Computed values

According to DFT (PBEsol), Ca3Cu2Mn2Sb4 (space group P-3m1) has a lattice parameter a of 4.380 Å and a cell parameter along the c axis of 15.45 Å.
According to DFT (PBEsol), the (100) surface of ScNb2Si2 (space group P4/mbm) (13.7 Å film) has a computed E$_{gap}$ of 0.0 eV.
At the HISS level, a (10$\bar{1}$0)-oriented Sc$_{3}$Ir$_{2}$In$_{3}$ surface (space group P$\bar{6}$2m, #189) (12.8 Å film) (remark: doubtful) shows an electronic density of states near the Fermi level (within about 0.2 eV) of 0.494 states/eV per atom.
At the SOGGA level, La$_{5}$TlSe$_{3}$S (space group Cm, #8) shows a cell volume per atom of 28 Å^3/atom.